DFT results

## FeCoRuGe in No. 216, superlattice, 1/1 stacking
PET-OMat-S (machine-learned potential) results
shear modulus (Hill average): 57.73 GPa
Young's modulus (Hill average): 158.5 GPa
highest zone-centre vibration of the computed cell: 223.3 cm⁻¹
Poisson's ratio (Hill average): 0.372
longitudinal speed of sound in a polycrystal: 5.503 km/s
transverse speed of sound in a polycrystal: 2.480 km/s